Simulation summary

We ran HSE06 ΔSCF on r2SCAN+rVV10 geometries on a surface Zn atom (bonded to 3 O, and to Cl of the adsorbate; 1.7 Å below the adsorbate-free surface's top heavy atom) beside intact adsorbed MoO2Cl2 on pristine surface of amorphous InGaZnO4 (adsorbate coverage of 0.86 per nm²) (remark: its lab check passed, but had no case like this; one small patch, and a learned potential made the glass; partly dissociated, with a bond stretched by over 18%; at best metastable, as a reacted form is lower) and found that its binding energy offset of the zinc 2p3/2 photoemission peak from the substrate's own peak is 0.65 eV.